formula; case; functional; length of the new H-Si bond in the product [Å]
Si(111) surface covered with adsorbed chlorine; "reaction GeH4(g) + Cl* → H* + GeH3Cl(g) (exchange with a surface group; the two bonds swap partners) at a surface Si atom, 1.15 nm² cell"; r²SCAN+rVV10; 1.49